InGaZnO4 (space group P2/m, monoclinic), nearest-neighbor Sn_Ga–Zn_Ga pair, Ga and Zn ordered in rows, charge +1, spin 1/2, about C1 symmetry, nucleus: Zn with 4 O at 1.93 to 1.97 Å, 2.54 Å from the atom with the most spin by PBEsol on HSE06 geometries → ⁶⁷Zn electric quadrupole coupling e²qQ/h -5.18 MHz, ∫(ρ↑ − ρ↓) dV over the atom's Voronoi cell 0.029 electrons